Simulation summary

HSE predicts that the (010) face of La2SnS5 (lanthanum tin sulfide) in Pbam (terminated by S over La, from the bulk band edges) has an ionization energy of 4.58 eV. r²SCAN gives the (101) face of Gd5Y3O12 (gadolinium yttrium oxide) in I212121 (terminated by YO3 over 2 Gd, from the bulk band edges) an ionization energy of 4.86 eV. r2SCAN+rVV10 predicts that the (310) surface of MgCd2Se2S in Cmc21 (ending in CdSe over MgCdSeS, from the bulk band edges) has an ionization energy of 6.37 eV. r²SCAN gives the (100) face of Cu2WO5 (copper tungsten oxide) in C2/m (terminated by 2 O over Cu, from the bulk band edges) an ionization energy of 6.24 eV. r2SCAN+rVV10 gives the (101) face of Ag2GaAlTe4 (silver gallium aluminum telluride) in I-4 (terminated by Te over Ga, from the bulk band edges) an ionization energy of 5.28 eV. HSE predicts that a (011)-oriented alpha-Mg2C3 surface (terminated by Mg over C, from the bulk band edges) has an ionization energy of 3.85 eV. r2SCAN+rVV10 predicts that the (100) surface of Ba2YInSe5 in Cmc21 (ending in Ba2YInSe5 over Ba2YInSe5, from the bulk band edges) has an ionization energy of 5.10 eV. HSE gives the (001) face of BiInS3 (bismuth indium sulfide) in Pnma (terminated by S over Bi, from the bulk band edges) an ionization energy of 6.46 eV. HSE predicts that a (111)-oriented antiferroelectric NaCN surface (terminated by N over Na, from the bulk band edges) has an ionization energy of 7.86 eV. r²SCAN predicts that the (10-1) face of Sr3MoO6 (strontium molybdenum oxide) in P21/c (terminated by O over O, O and Sr, from the bulk band edges) has an ionization energy of 5.87 eV. HSE gives a (111)-oriented Lu2Si2O7 surface in C2/m (terminated by O over LuO, from the bulk band edges) an ionization energy of 7.59 eV. r²SCAN gives the (11-1) surface of TaO2 in P21/c (ending in O over O and Ta, from the bulk band edges) an ionization energy of 3.87 eV.